First-principles data

monoclinic CaMgCu (space group P21/c, monoclinic), Li atom occupying a Mg lattice site (Li_Mg), substituted fraction x = 1/8 by r²SCAN+SOC (remark: doubtful: it includes the strain energy of another functional's geometry) -> substitution energy 0.21 eV
cubic Au4In7Bi (space group P-43m, cubic), Cd atom occupying an In lattice site (Cd_In) (site 1 of 3), substituted fraction x = 1/14 by vdW-DF2 (remark: doubtful: it includes the strain energy of another functional's geometry) -> substitution energy -0.16 eV
tetragonal RuIr6Ga (space group P4/mmm, tetragonal), Hg atom occupying a Ga lattice site (Hg_Ga), substituted fraction x = 1/4 by HSE (remark: doubtful: it includes the strain energy of another functional's geometry) -> substitution energy 2.86 eV
hexagonal TaNi3 (space group P63/mmc, hexagonal), Nb atom occupying a Ta lattice site (Nb_Ta), substituted fraction x = 1/6 by GAM -> substitution energy 0.16 eV
tetragonal RhSn2 (space group I4/mcm, tetragonal), Li atom occupying a Sn lattice site (Li_Sn), substituted fraction x = 1/16 by GGA-PBEsol (remark: doubtful) -> substitution energy 0.07 eV
monoclinic CrO2F2 (space group P21/c, monoclinic), Nb atom occupying a Cr lattice site (Nb_Cr), substituted fraction x = 1/8 by MS1 (remark: doubtful: it includes the strain energy of another functional's geometry) -> substitution energy -2.54 eV
trigonal Pt2NiCu9 (space group P-3m1, trigonal), Fe atom occupying a Pt lattice site (Fe_Pt), substituted fraction x = 1/6 by MACE-MPA-0 (machine-learned potential) -> substitution energy 1.19 eV
orthorhombic Ca2AgCu4As3 (space group C222, orthorhombic), Te atom occupying an As lattice site (Te_As) (4-fold site), substituted fraction x = 1/9 by r²SCAN -> substitution energy 0.11 eV
CsRbCd2P2 (space group P-3m1), Ge substituting for P, 1 in 8 by MS1 (remark: doubtful: it includes the strain energy of another functional's geometry) -> substitution energy 1.32 eV
monoclinic SrAg6Zn6 (space group C2/m, monoclinic), Al atom occupying a Zn lattice site (Al_Zn) (site 1 of 2), substituted fraction x = 1/12 by r²SCAN -> substitution energy -0.08 eV
triclinic PdNF (space group P-1, triclinic), S atom occupying a F lattice site (S_F), substituted fraction x = 1/12 by HSE (remark: doubtful: it includes the strain energy of another functional's geometry) -> substitution energy 1.92 eV
B2 CoAl, Ru atom occupying a Co lattice site (Ru_Co), substituted fraction x = 1/16 by MS-PBEl (remark: doubtful: it includes the strain energy of another functional's geometry) -> substitution energy -0.37 eV
orthorhombic ZrGe2Si3N8 (space group Imm2, orthorhombic), O atom occupying a N lattice site (O_N) (next to 1 Ge and 3 Si), substituted fraction x = 1/16 by GGA-PBEsol -> substitution energy -1.08 eV
tetragonal Hf2ZrIr9 (space group P4/mmm, tetragonal), Na atom occupying a Hf lattice site (Na_Hf), substituted fraction x = 1/4 by GGA-PBEsol -> substitution energy 5.61 eV
tetragonal Cu2AsO4 (space group I41/amd, tetragonal), Sn atom occupying an As lattice site (Sn_As), substituted fraction x = 1/4 by GGA-PBEsol -> substitution energy -0.51 eV
BaMgAu2Ga (space group I-4m2), Cd substituting for Au, 1 in 10 by rMS-RPBEl (remark: doubtful: it includes the strain energy of another functional's geometry) -> substitution energy 0.99 eV
trigonal Ge5Si (space group P31m, trigonal), C atom occupying a Si lattice site (C_Si), substituted fraction x = 1/6 by GGA-PBEsol -> substitution energy 1.80 eV
monoclinic HfTiS2Se2 (space group C2/m, monoclinic), N atom occupying a S lattice site (N_S), substituted fraction x = 1/12 by HSE06+D3(BJ) -> substitution energy 1.57 eV
rocksalt HfN (space group Fm-3m, cubic), Mg atom occupying a Hf lattice site (Mg_Hf), substituted fraction x = 1/27 by r²SCAN (remark: doubtful) -> substitution energy 0.68 eV
Y3Ru2Au (space group P4/mmm), Li substituting for Au, 1 in 4 by SOGGA (remark: doubtful: it includes the strain energy of another functional's geometry) -> substitution energy 1.37 eV
YNiB4 (space group I4/mmm), Al substituting for B (3-fold site), 1 in 16 by r²SCAN+rVV10 -> substitution energy 2.71 eV
trigonal Sr3Mg2Cu2As4 (space group P-3m1, trigonal), Sc atom occupying a Mg lattice site (Sc_Mg), substituted fraction x = 1/8 by r²SCAN+SOC (remark: doubtful: it includes the strain energy of another functional's geometry) -> substitution energy 0.00 eV
hexagonal NbAu2 (space group P6/mmm, hexagonal), Al atom occupying a Nb lattice site (Al_Nb), substituted fraction x = 1/9 by PET-MAD-S 1.6 (machine-learned potential) -> substitution energy 0.07 eV
HfNb2Mo (space group F-43m), Sc substituting for Hf, 1 in 8 by HSE (remark: doubtful: it includes the strain energy of another functional's geometry) -> substitution energy 0.56 eV
Sc2V2GeSi (space group P4mm), As substituting for Ge, 1 in 4 by r²SCAN -> substitution energy -1.04 eV
hexagonal Ti4C2GeSn (space group P-6m2, hexagonal), Mg atom occupying a Sn lattice site (Mg_Sn), substituted fraction x = 1/4 by optB86b-vdW (remark: doubtful: it includes the strain energy of another functional's geometry) -> substitution energy 0.50 eV
trigonal Pt2ZnGa2 (space group P-3m1, trigonal), Ag atom occupying a Zn lattice site (Ag_Zn), substituted fraction x = 1/6 by WC (remark: doubtful: it includes the strain energy of another functional's geometry) -> substitution energy 1.15 eV
tetragonal ordered HgS0.4Te0.6 (space group I-4m2, tetragonal), As atom occupying a S lattice site (As_S), substituted fraction x = 1/10 by HSE (remark: doubtful: it includes the strain energy of another functional's geometry) -> substitution energy 1.20 eV
triclinic HfZr2Se2Te4 (space group P1, triclinic), Sb atom occupying a Te lattice site (Sb_Te) (site 1 of 4), substituted fraction x = 1/16 by rVV10 -> substitution energy 1.25 eV
Pb4SnSe2Te3 (space group Fmm2), Bi substituting for Pb (site 3 of 4), 1 in 12 by HSE (remark: doubtful) -> substitution energy 0.99 eV
trigonal Nb10Ga6C (space group P-31m, trigonal), Sn atom occupying a Ga lattice site (Sn_Ga), substituted fraction x = 1/12 by GGA-PBEsol -> substitution energy 0.51 eV
monoclinic CdHg2S2Se (space group C2, monoclinic), Sb atom occupying a Se lattice site (Sb_Se), substituted fraction x = 1/4 by HSE06+D3(BJ) (remark: doubtful: it includes the strain energy of another functional's geometry) -> substitution energy 1.58 eV